Calculated properties

With r2SCAN+rVV10, we obtain for CuRbScSe3 in No. 63 a permittivity at 633 nm (ε1) of 4.2 and a permittivity at 633 nm (ε2) of 1.2.
With DFT-r2SCAN, we obtain for Al4IrLa2Rh in No. 38 (remark: metallic, and in good metals electrons carry most of the heat) a bulk over shear modulus of 2.30, a longitudinal sound speed of 4.39 km/s, a transverse sound speed of 2.30 km/s, a mean sound speed of 2.58 km/s, a Debye temperature of 279 K and a minimum lattice thermal conductivity of 0.66 W/(m K).